DFT results

Compound	Symmetry	Theory	Result
KAlH4	I41/a	r²SCAN	conduction-band density-of-states effective mass 0.89 m_e; effective density of states in the conduction band at 300 K 2.1e+19 cm⁻³; energy offset of the second conduction band from the first 0.67 eV; m_h 2.0 m_e; density of states effective mass of holes 5.0 m_e; effective DOS N_v (T = 300 K) 2.8e+20 cm⁻³
triclinic CsMo₄O₂₈P₇	P-1	r2SCAN+U	conduction-band density-of-states effective mass 16 m_e; effective density of states in the conduction band at 300 K 1.6e+21 cm⁻³; splitting between the lowest CB and the next like-spin CB 0.00 eV; m_h 26 m_e; density of states effective mass of holes 8.4 m_e; effective DOS N_v (T = 300 K) 6.1e+20 cm⁻³